First-principles data

Task: estimate the DFT (LDA) result for a sheet of BiSbSeTe2.
Answer: calculated E_g (direct) 0.982 eV

Q: What does GW (G0W0 from PBE) give for cubic VCoSi (F-43m) (+3% biaxial strain in (001), no Poisson relaxation)?
A: The calculated E_g (direct) is 1.475 eV.

Q: What does HSE06@PBE give for orthorhombic SnGe2O6 (C222)?
A: The calculated E_g (direct) is 4.136 eV.

Task: estimate the DFT (LDA) result for YSc3AlN5 (Cm) (+1% biaxial strain in the (010) plane).
Answer: calculated E_g (direct) 0.816 eV